Calculated properties

Formula & System & Functional & Remark & Result \\
\hline
a-SiO2 with an OH site density of 4.1 sites/nm² & tricarbonyl(1,3-cyclohexadiene)ruthenium adsorbed on a full inhibitor layer of trimethoxy(propyl)silane (bound by Si(nPr)(OMe)3 + H* → SiC5H13O2* + CH4O; 2.8 per nm²), less one molecule per cell,, 1.45 nm² slab cell, gas phase at 10 Pa & transition-state theory on r²SCAN+rVV10 & not checked against measurements; one patch of a glass that a learned potential made; the slab has a lower form; with estimated vibrations & log10(equilibrium coverage) of the molecularly adsorbed species at 250 °C, as a fraction of sites and with reactions neglected -8.1 \\
a-HfO2 with an OH site density of 6.7 sites/nm² & HfCl4 adsorbed on a full inhibitor layer of butylphosphonic acid (bound by BuPO3H2 + OH* → PC4H10O3* + H2O; 3.3 per nm²), less one molecule per cell,, 1.19 nm² slab cell, gas phase at 10 Pa & transition-state theory on HSE06-D3(BJ)//r²SCAN+rVV10 & not checked against measurements; one patch of a glass that a learned potential made; with estimated vibrations & log10(equilibrium coverage) of the molecularly adsorbed species at 250 °C, as a fraction of sites and with reactions neglected 0.0 \\
bare W(110) surface & bis(ethylcyclopentadienyl)ruthenium adsorbed on a full inhibitor layer of acetylacetone (enol) (bound by Hacac → C5H7O2* + ½ H2; 2.7 per nm²), less one molecule per cell,, 1.48 nm² slab cell, gas phase at 10 Pa & transition-state theory on r²SCAN+rVV10 & not checked against measurements; with estimated vibrations & log10(equilibrium coverage) of the molecularly adsorbed species at 250 °C, as a fraction of sites and with reactions neglected 0.0 \\
β-Si3N4(0001) with 6.0 × 10¹⁴ cm⁻² OH and 6.0 × 10¹⁴ cm⁻² NH & (1-ethyl-1,4-cyclohexadiene)(ethylbenzene)ruthenium adsorbed, 1.50 nm² slab cell, gas phase at 10 Pa & transition-state theory on HSE06-D3(BJ)//r²SCAN+rVV10 & not checked against measurements; the slab has a lower form & log10(equilibrium coverage) of the molecularly adsorbed species at 250 °C, as a fraction of sites and with reactions neglected -6.2 \\
a-Al2O3 with an OH site density of 7.2 sites/nm² & Mo(CO)6 adsorbed on a full inhibitor layer of iodoethane (bound by EtI + H* → C2H5* + HI; 4.5 per nm²), 1.11 nm² slab cell, gas phase at 10 Pa & transition-state theory on optB88-vdW//r²SCAN+rVV10 & not checked against measurements; one patch of a glass that a learned potential made; the slab has a lower form; with estimated vibrations & log10(equilibrium coverage) of the molecularly adsorbed species at 250 °C, as a fraction of sites and with reactions neglected -5.7 \\
bare Cu(111) surface & FC6H4NH2 adsorbed, 0.88 nm² slab cell, gas phase at 10 Pa & transition-state theory on optB88-vdW//r²SCAN+rVV10 & not checked against measurements & log10(equilibrium coverage) of the molecularly adsorbed species at 250 °C, as a fraction of sites and with reactions neglected -4.6 \\
bare TiN(100) & MoCl5 adsorbed on a full inhibitor layer of benzotriazole (bound by benzotriazole → C6H4N3* + ½ H2; 5.0 per nm²), less one molecule per cell,, 1.78 nm² cell, gas at 10 Pa & transition-state theory on r²SCAN+rVV10 & not checked against measurements; it binds more strongly between the inhibitors; its electronic state is in doubt; the adsorbed precursor is ionized, so this holds only at about one per cell; with estimated vibrations & log10(equilibrium coverage) of the molecularly adsorbed species at 400 °C, as a fraction of sites and with reactions neglected -5.1 \\
bare Ru(0001) surface & bis(ethylcyclopentadienyl)ruthenium adsorbed on a full inhibitor layer of butanal (bound by butanal → C4H7O* + ½ H2; 3.8 per nm²), 1.57 nm² slab cell, gas phase at 10 Pa & transition-state theory on rev-vdW-DF2//r²SCAN+rVV10 & not checked against measurements; with estimated vibrations & log10(equilibrium coverage) of the molecularly adsorbed species at 250 °C, as a fraction of sites and with reactions neglected -8.4 \\